First-principles data

r²SCAN gives CsMoO2(NO3)3 [C2] an average partial charge on cesium by Bader partitioning of 0.95 e, an average partial charge on molybdenum by Bader partitioning of 2.73 e, an average partial charge on nitrogen by Bader partitioning of 0.90 e and an average partial charge on oxygen by Bader partitioning of -0.58 e. r²SCAN predicts that Ti3TcRh2 [P4/mmm] has an average partial charge on titanium by Bader partitioning of 1.41 e, an average partial charge on technetium by Bader partitioning of -1.37 e and an average partial charge on rhodium by Bader partitioning of -1.43 e. r²SCAN+rVV10 gives CdBiSb [P1] an average partial charge on cadmium by Bader partitioning of 0.17 e, an average partial charge on bismuth by Bader partitioning of 0.02 e and an average partial charge on antimony by Bader partitioning of -0.18 e. r²SCAN+rVV10 predicts that La6RhP2S3 [C2/m] has an average partial charge on lanthanum by Bader partitioning of 1.62 e, an average partial charge on rhodium by Bader partitioning of -1.69 e, an average partial charge on phosphorus by Bader partitioning of -1.81 e and an average partial charge on sulfur by Bader partitioning of -1.46 e. r²SCAN predicts that La2Ir [Cmc21] has an average partial charge on lanthanum by Bader partitioning of 1.05 e and an average partial charge on iridium by Bader partitioning of -2.09 e. r²SCAN gives VNiPt14 [P4/mmm] an average partial charge on vanadium by Bader partitioning of 1.45 e, an average partial charge on nickel by Bader partitioning of 0.58 e and an average partial charge on platinum by Bader partitioning of -0.15 e. r²SCAN predicts that Ag5BiF8 [I-4m2] has an average partial charge on silver by Bader partitioning of 0.75 e, an average partial charge on bismuth by Bader partitioning of 2.28 e and an average partial charge on fluorine by Bader partitioning of -0.75 e. r²SCAN gives Y4Rh3In [P4/mmm] an average partial charge on yttrium by Bader partitioning of 1.59 e, an average partial charge on rhodium by Bader partitioning of -1.76 e and an average partial charge on indium by Bader partitioning of -1.09 e.